Computed values

Q: What does r2SCAN give for rock salt gallium phosphide (Fm-3m, cubic)?
A: The mean density of states in a window of roughly ±0.2 eV centred on E_F is 0.514 states/eV per atom and the mean Fermi velocity ⟨v_F⟩ is 8.128 10⁵ m/s.

Task: estimate the HISS+SOC result for TiPd2Cu (I4/mmm).
Answer: mean density of states in a window of roughly ±0.2 eV centred on E_F 0.382 states/eV per atom and mean Fermi velocity ⟨v_F⟩ 5.179 10⁵ m/s

Task: estimate the LDA result for Ga2AlNAs2 (Cm).
Answer: mean density of states in a window of roughly ±0.2 eV centred on E_F 0.030 states/eV per atom

Task: estimate the PBEsol result for ordered Sn0.5Ge3.5C (I-4m2, tetragonal) ((100) in-plane biaxial strain of -1%) (remark: doubtful).
Answer: mean density of states in a window of roughly ±0.2 eV centred on E_F 0.171 states/eV per atom

Q: What does MVS give for Ca2CrO4 (I4/mmm)?
A: The mean density of states in a window of roughly ±0.2 eV centred on E_F is 0.346 states/eV per atom, the spin polarization near E_F is 100 % and the max. atomic spin moment m_s is 1.967 Bohr magnetons.

Q: What does HSEsol give for AsSc2Se (P4/mmm, tetragonal)?
A: The mean density of states in a window of roughly ±0.2 eV centred on E_F is 0.310 states/eV per atom and the mean Fermi velocity ⟨v_F⟩ is 7.644 10⁵ m/s.

Task: estimate the rVV10 result for the Sr-Ti-Pt-Al compound SrTiPt2Al (I-4m2, tetragonal).
Answer: mean density of states in a window of roughly ±0.2 eV centred on E_F 1.082 states/eV per atom

Q: What does r2SCAN give for SnNb2GaSb2 (P-4m2)?
A: The mean density of states in a window of roughly ±0.2 eV centred on E_F is 0.370 states/eV per atom.

Task: estimate the LDA result for titanium nickel germanide (TiNi2Ge) (P6_3/mmc, hexagonal) (at the lattice parameters of ZrNi2Ge).
Answer: mean density of states in a window of roughly ±0.2 eV centred on E_F 0.828 states/eV per atom

Task: estimate the OFR2 result for NbWV2Ge2 (P4mm).
Answer: mean density of states in a window of roughly ±0.2 eV centred on E_F 0.704 states/eV per atom

Task: estimate the PBEsol result for Au3Cu (P4/mmm).
Answer: mean density of states in a window of roughly ±0.2 eV centred on E_F 0.266 states/eV per atom

Q: What does LDA give for BaCuSn (P4/nmm) (on the lattice of CaCuSn) (remark: doubtful)?
A: The mean density of states in a window of roughly ±0.2 eV centred on E_F is 0.463 states/eV per atom.

Task: estimate the HSE06 result for SrPdAg4 (P-6m2) (-3% biaxial strain in the (10-10) plane, other dimensions held).
Answer: mean density of states in a window of roughly ±0.2 eV centred on E_F 0.267 states/eV per atom, strain energy E_s 22.35 meV/atom and ⟨σ_∥⟩ (tension positive) -6.098 GPa

Q: What does r2SCAN give for tantalum niobium titanium nitride (TaNb2Ti2N5) (P3m1, trigonal) (at the lattice parameters of TaNb2V2N5)?
A: The mean density of states in a window of roughly ±0.2 eV centred on E_F is 0.452 states/eV per atom.

Task: estimate the r2SCAN-L result for ThSiSe (I4/mmm) (+4.5% shear strain between [110] and [001]).
Answer: mean density of states in a window of roughly ±0.2 eV centred on E_F 0.131 states/eV per atom, strain energy E_s 8.818 meV/atom and τ_shear 2.645 GPa

Task: estimate the WC result for the Ta-Cu-Al compound TaCuAl2 (P4/mmm, tetragonal).
Answer: mean density of states in a window of roughly ±0.2 eV centred on E_F 0.253 states/eV per atom and mean Fermi velocity ⟨v_F⟩ 6.521 10⁵ m/s

Task: estimate the PBEsol result for the Ca-Li-Zn compound CaLi2Zn2 (I4/mmm, tetragonal).
Answer: mean density of states in a window of roughly ±0.2 eV centred on E_F 0.500 states/eV per atom

Task: estimate the r2SCAN+SOC result for the Sc-Zr-Al compound ScZrAl4 (F-43m, cubic).
Answer: mean density of states in a window of roughly ±0.2 eV centred on E_F 0.361 states/eV per atom

Q: What does LDA give for the Ca-Co-Au compound Ca2Co3Au (R-3m, rhombohedral) ((10-10) in-plane biaxial strain of +2%)?
A: The mean density of states in a window of roughly ±0.2 eV centred on E_F is 0.883 states/eV per atom, the spin polarization near E_F is -61.91 % and the max. atomic spin moment m_s is 1.409 Bohr magnetons.

Q: What does PBEsol+SOC give for the Pd-Rh compound Pd3Rh (Pm-3m, cubic) (at the lattice parameters of Pd3Ag)?
A: The mean density of states in a window of roughly ±0.2 eV centred on E_F is 1.963 states/eV per atom.

Task: estimate the HSE06 result for Ge2Pd3Pt3Si (Amm2, orthorhombic).
Answer: mean density of states in a window of roughly ±0.2 eV centred on E_F 0.196 states/eV per atom

Q: What does TM give for the Sr-Ca-Cu compound SrCa2Cu (P4mm, tetragonal) (at the lattice parameters of SrCa2Au)?
A: The mean density of states in a window of roughly ±0.2 eV centred on E_F is 1.006 states/eV per atom and the mean Fermi velocity ⟨v_F⟩ is 3.292 10⁵ m/s.

Q: What does HSE06 give for the Hf-Pt-Zn-Hg compound Hf2Pt2ZnHg (C2/m, monoclinic) (biaxially strained by +1.6% in the (001) plane, cell otherwise fixed)?
A: The mean density of states in a window of roughly ±0.2 eV centred on E_F is 0.249 states/eV per atom, the strain energy E_s is 10.24 meV/atom and the ⟨σ_∥⟩ (tension positive) is 5.437 GPa.

Q: What does BLYP give for InGaBi2 (P-4m2) (on the lattice of InGaSb2)?
A: The mean density of states in a window of roughly ±0.2 eV centred on E_F is 0.126 states/eV per atom.